Simulation summary

formula & case & functional & remark & result \\
\hline
Mo at the coincidence interface of Ir(111) with N-terminated wurtzite AlN(000-1) & one solute atom per 0.77 nm², matched at 4:3 surface cells, rotated by 30°, AlN strained by 1% and 1% & RPBE & the same calculation in r2SCAN missed its lab check; an idealized interface, with no sites tried inside the AlN; the fracture surfaces are metastable & Rice-Wang change in work of separation per solute atom, solute on the Ir fracture surface (negative if embrittling) -0.15 eV \\
low-cristobalite SiO₂(101) (single-silanol coverage: 4.9 nm⁻²) & band of the antisymmetric Hf-Cl stretch of Cl bonded to Hf (one mode per cell) at the reacting site after the step Y-O-H* + HfCl4 → Y-O-HfCl3* + HCl (earlier: YCp3 binds at O-H and loses Cp as CpH, then H2O replaces the grafted group's Cp with OH, releasing CpH (twice)), 1.6 nm² cell & rev-vdW-DF2 & one OH had gained or lost an atom beforehand, which the equation doesn't show; the product may have lower forms & mean bond distance of the stretching bonds 2.373 angstrom \\
unfunctionalized (0001) face of hexagonal La₂O₃ & surface O atom (bonded to 4 La; 0.9 Å below the adsorbate-free surface's top heavy atom) beside reacted HBr (split into Br (on La) and H (on O)), coverage 0.83 per nm² & HSE06 ΔSCF on r²SCAN+rVV10 geometries & its lab check passed, but had no case like this; other products may be lower; a little less sure, as it converged slowly & EB(O 1s) (adsorbate-free surface E_vac = 0, calibrated to one experimental line) 532.95 eV \\
amorphous GeSe2 & reaction Se-Se + CH3OH → Se-OCH3 + H-Se of one molecule with one Se-Se bond, at one 2.35 Å bond picked as typical, with the attacked Se bonded to 1 Se and 1 Ge, and the leaving Se to 1 Se and 1 Ge at an angle of 100° to the bond & rev-vdW-DF2 on r²SCAN+rVV10 geometries & not checked against measurements; a learned potential made the glass & pre-reactive complex energy relative to the separated reactants (free molecule and empty glass) -0.42 eV \\
hydrogen-terminated germanium (111) with one Ge-H bond per top-layer atom & etch step (*Ge)SiH2(OH) + HF(g) → *GeH + SiH2F(OH)(g) (HF breaking the last Si-Ge back bond), 1.25 nm² cell & rev-vdW-DF2//r²SCAN+rVV10 & r2SCAN+rVV10 missed its lab check on barriers & ΔE‡ relative to the adsorbed reactants 1.45 eV; saddle-point energy relative to the separated-reactant asymptote 1.06 eV; reverse barrier from the adsorbed products 2.21 eV \\
c-indium sesquioxide & V_In–Ti_In, on the In site with 6 O neighbours at a mean 2.18 Å and the In site with 6 O neighbours at a mean 2.19 Å, net spin 1 μB at charge +1 and 0 μB at charge 0 & HISS & one charge is never the lowest (negative U); this method missed its lab check & E(1+/0) - E_VBM 2.35 eV; E_CBM - E(1+/0) 1.19 eV \\
a single Os adatom on bare AlN(10-10) & - & transition-state theory on HSE06//r²SCAN+rVV10 with r²SCAN+rVV10's prefactor & the same calculation in r2SCAN+rVV10 missed its lab check on barriers; assumes that the spin changes freely along the path; functionals disagree on its spin; the prefactor is assumed, and may be tenfold off & single-path hopping rate in the most favourable direction at 25 °C 3.4e+06 s⁻¹; single-path hopping rate in the most favourable direction at 100 °C 6.3e+07 s⁻¹; single-path hopping rate in the most favourable direction at 250 °C 1.8e+09 s⁻¹; single-path hopping rate in the most favourable direction at 400 °C 1.1e+10 s⁻¹ \\
interstitial F in amorphous In-Zn oxide (In:Zn = 2:1) & charge -1, as a fluoride ion, with F bonded to Zn at 1.95 Å, In at 2.30 Å, Zn at 2.47 Å & r2SCAN meta-GGA & a learned potential made the glass & largest harmonic vibrational wavenumber with only the defect atoms free to move 377 cm⁻¹; net atomic charge of that F from Bader analysis -0.80 e \\
amorphous InGaZnO₄ with 6.9 OH/nm² & loss peak (mostly the Si-H stretch of SiH2 bonded to N and O; the lower in wavenumber of 2 such) in the infrared difference spectrum (after less before, reacting groups only, field normal to the surface, 20 cm-1 line width) of the step O-SiH2(NHtBu)* + H2O → O-SiH2(OH)* + tBuNH2 (earlier: SiH2(NHtBu)2 binds at O-H and loses NHtBu as tBuNH2), 1.2 nm² cell & r²SCAN+rVV10 & not checked against measurements; one small patch, and a learned potential made the glass; the product may have lower forms & magnitude of the negative IR difference peak per cell, as the intensity of one line of equal height 33 km/mol \\
the gas-phase oxidative addition Ir(CH2CHCH2)(CO)2 + HI → IrH(CH2CHCH2)I(CO)2 & - & ωB97X-D3(BJ) & - & S(TS) − S(separated reactants) at 298 K and 1 bar on the singlet spin surface -152.9 J/(mol K); ΔZPVE from the separated reactants to the singlet TS 4.4 kJ/mol \\
amorphous In-Ga-Zn-O (In:Ga:Zn = 1:4:1) & Ga atom (bonded to 4 O and 1 H; to 4 O without the defect; 1.81 Å from the defect) at interstitial H (charge -1; as H on metal; nearest metals Ga at 1.6 Å, Ga at 1.8 Å, Zn at 2.8 Å, Ga at 3.1 Å and In at 3.2 Å) & r2SCAN meta-GGA & not checked against measurements; a learned potential made the glass; usually not the lowest form at this charge; without the cell's charged background, about 0.2 eV higher per unit of positive charge; with the core hole its sign may differ & initial-state ΔBE(Ga 1s) vs. the Ga mean in the defect-free film 0.41 eV; initial-state gallium 1s core-electron binding energy minus that of the same atom without the defect -0.13 eV \\
m-HfO₂(1̄11) surface, modified from bare by replacing O with 2 Cl (3.1 nm⁻²) & recoil ejection of Hf from the surface, kick along the outward normal to the Hf atom, which has 5 Hf-O and 1 Hf-Cl bonds to the surface and lies 2.63 Å below the highest atom, 1.31 nm² cell at 0 K, one trajectory after a recoil of 22.56 eV, the departing fragment being the kicked atoms with any ligands that hung on them, less any that have broken away & r²SCAN molecular dynamics & may be off, as the trajectory didn't conserve energy well & rise of the departing fragment at a time of 10.41 fs 0.51 angstrom; rise of the departing fragment at a time of 22.27 fs 1.04 angstrom; rise of the departing fragment at a time of 35.43 fs 1.57 angstrom; rise of the departing fragment at a time of 47.62 fs 2.01 angstrom; rise of the departing fragment at a time of 64.22 fs 2.52 angstrom; rise of the departing fragment at a time of 85.56 fs 3.04 angstrom \\